1. Ti5Cu3Pt2 (P3m1): LDA calculated VBM–CBM gap 0.00 eV
2. tetragonal La3NiN3 (P4/mmm): HSE06 calculated VBM–CBM gap 0.00 eV
3. cubic CeGaO3 (Pm-3m): HSE06 (remark: doubtful) calculated VBM–CBM gap 3.58 eV
4. orthorhombic TiNb5Ga2C2 (Amm2): PBEsol calculated VBM–CBM gap 0.00 eV
5. tetragonal CrN (I4/mmm), +2% biaxial strain in the (110) plane: PBEsol calculated VBM–CBM gap 0.00 eV
6. trigonal Fr3RbNa2BiAs (P3m1): PBEsol calculated VBM–CBM gap 0.00 eV
7. monoclinic RuCu4Al5 (C2/m): HSE06 calculated VBM–CBM gap 0.00 eV
8. Na4GaI5 (C2/m): HSE06 calculated VBM–CBM gap 3.86 eV
9. rhombohedral ordered WS1.5Se0.5 (R3m), R3m order with 5% unlike pairs: HSE06+D3(BJ) calculated VBM–CBM gap 1.33 eV
10. orthorhombic ordered Zr0.75Ti0.25Se2 (Cmmm), +1.5% uniaxial strain along [010]: HSE06 calculated VBM–CBM gap 0.51 eV
11. SrIn2SnO6 (R-3), -0.5% biaxial strain in the (0001) plane: HSE06 calculated VBM–CBM gap 3.98 eV
12. rhombohedral BaSiO3 (R-3m), +1.5% biaxial strain in the (0001) plane, other dimensions held: HSE03 calculated VBM–CBM gap 4.68 eV
13. monoclinic MgSnP2O8 (C2/m), -1% biaxial strain in the (010) plane: MS-B86bl calculated VBM–CBM gap 3.55 eV
14. NpAl3 (Pm-3m), +4.5% uniaxial strain along [110]: HSE06 (remark: not the ground state) calculated VBM–CBM gap 0.00 eV
15. monoclinic SrHg2InBi (C2/m), +2% biaxial strain in the (010) plane: PBEsol calculated VBM–CBM gap 0.00 eV
16. tetragonal Y2ZrIr3 (P4/mmm), +1% biaxial strain in the (001) plane: v2-sregTM calculated VBM–CBM gap 0.00 eV
17. Fe3Al (Fm-3m), +1.5% uniaxial strain along [110], other dimensions held: HSEsol calculated VBM–CBM gap 0.00 eV; vs observed: unstrained Fe3Al (Fm-3m): band gap 0 eV (metallic, no gap)
18. MnFeS2 (P-4m2), -1% biaxial strain in the (001) plane: rev-vdW-DF2+SOC (remark: not the ground state) calculated VBM–CBM gap 0.00 eV
19. rhombohedral HfSnPtSe6 (R3), at 3 GPa: r2SCAN+rVV10 calculated VBM–CBM gap 0.60 eV
20. rhombohedral CsReF6 (R-3m): mTASK calculated VBM–CBM gap 0.00 eV
21. monoclinic HfZr2VN4 (C2), no spin: HSE06 calculated VBM–CBM gap 0.00 eV
22. C12H6S6 (C2/c): B3LYP calculated VBM–CBM gap 2.11 eV
23. kesterite CdCu2GeSe4: N12-SX calculated VBM–CBM gap 0.99 eV; vs observed: CdCu2GeSe4 (α, stannite type, I-42m): band gap 1.2 eV
24. monoclinic C20H12N4S4 (C2/c): DD-RSH-CAM calculated VBM–CBM gap 2.50 eV